rVV10 run on monoclinic Ge₂Si₃C₃ (Pm) finished: density of states within about 0.2 eV of the Fermi level = 0.174 states/eV per atom
HSE06 hybrid DFT run on cubic GaVO₄ (F4̄3m) finished: calculated smallest direct gap = 5.439 eV
r2SCAN meta-GGA run on CaGaAlTe4 (P4/nbm) finished: volume = 32 Å³/atom
PBEsol+DMFT run on cubic Ta₂NbIr (Fm3̄m) finished: largest lasting moment of a d shell in the paramagnet = 0.000 μB, largest instantaneous moment of a d shell = 1.669 μB, mass enhancement of the quasiparticles = 1.018
rVV10 run on orthorhombic GeAsSe (Pnna), +3% biaxial strain in the (001) plane, other dimensions held (remark: doubtful: two programs disagree under rVV10) finished: energy relative to the unstrained cell = 13.10 meV/atom
r2SCAN meta-GGA run on orthorhombic Rb₂K₂Sr₃CaAs₄ (Fmm2) finished: mean electron mass = 0.25 m_e
SOGGA run on stannite-type Cu₂CdSnSe₄, -3.6% biaxial strain in the (100) plane finished: lowest optical phonon at the zone centre (negative if imaginary) = 27.37 cm⁻¹
r2SCAN meta-GGA run on tetragonal Lu₃Si₂N₃O₄ (I4̄m2) finished: hole mass (harmonic mean over directions) = 1.055 m_e
HSE06 hybrid DFT run on trigonal Pd₃MgCu₂ (P3̄m1) finished: density of states within about 0.2 eV of the Fermi level = 0.276 states/eV per atom
HSE06 hybrid DFT run on trigonal LaY₂NC₂ (P3̄m1) finished: volume = 17 Å³/atom
DFT (PBEsol) run on hexagonal Nb₄CuGaC₂ (P6̄m2) finished: elastic constant C33 = 288.1 GPa, elastic constant C44 = 110.6 GPa, Poisson's ratio (Hill average) = 0.277, longitudinal speed of sound in a polycrystal = 6.480 km/s, transverse speed of sound in a polycrystal = 3.600 km/s, elastic Debye temperature = 496.3 K
DFT-LDA run on triclinic BeZnGe₂P₂As₂ (P1) finished: energy of formation = -0.2 eV/atom